First-principles data

compound; symmetry; functional; remark; lowest zone-centre optic mode frequency (negative when imaginary) [1/cm]
WCu7; Fm-3m; r2SCAN; -; 68.01
Rh3Ni3Cu; Cm; SevenNet-l3i5 (machine-learned potential); -; 81.19
Mn2FeNi3; P4/mmm; MEAM (force field); -; 78.08
C6H4BCl3N2S; C2/m; rVV10; -; 52.76
InGa2TiP4; P-42m; PET-OMat-S (machine-learned potential); -; 68.99
Cr5Au3; P4/mmm; r2SCAN; doubtful: it relaxed to a cell whose proportions differ from the given one's by over 8%; 61.64
NbIr2Co; P4/mmm; HSE06; -; 133.6
C5Cl3BrOS; P2_1/c; SevenNet-l3i5+D3(BJ) (machine-learned potential); -; 16.41